With PBE0-D3(BJ)/SMD//B3LYP-D4 with 12 explicit outer waters, we obtain for the aqueous complexation of the [Sn(H2PO4)(H2O)4]⁺ cation by the H2PO4⁻ anion to produce [Sn(H2PO4)2(H2O)] + 3 H2O (ligand, in any protonation state: phosphate) (remark: the same calculation in ωB97M-V/SMD missed its lab check; the method's mean absolute error on like measurements is 3.3 log units) a log K for binding at 25 °C of 1.9.

With r2SCAN-D4/SMD//B3LYP-D4, we obtain for the Si-H cleavage reaction between the NH2O⁻ anion and the native oxide layer on Si in aqueous media (cluster model: Si(OSiH3)(SiH3)2-H) (3 additional explicit water molecules, 1 M etchant, associative mechanism) (remark: this method missed its lab check; the change with temperature is unreliable) a log10 of the Eyring rate constant per bond (s⁻¹) at 80 °C and 1 M etchant of 4.3.